Calculated properties

Cs$_{2}$HfSb$_{2}$ (space group #72); HSE; calculated minimum direct band gap: 0.90 eV; calculated band gap with SOC: 0.78 eV